First-principles data

Formula; Symmetry; System; Theory; Nearest-neighbour Ti–Sb distance, charge state +1 [Å]; off-center distance of the Ti dopant, charge state +1 [Å]; Nearest-neighbour Ti–Sb distance, charge state 0 [Å]; off-center distance of the Ti dopant, charge state 0 [Å]; Nearest-neighbour Ti–Sb distance, charge state -1 [Å]; off-center distance of the Ti dopant, charge state -1 [Å]
zinc-blende GaSb; F-43m; Ti on Ga's site; r²SCAN+rVV10; 2.69; 0.15; 2.70; 0.17; 2.69; 0.06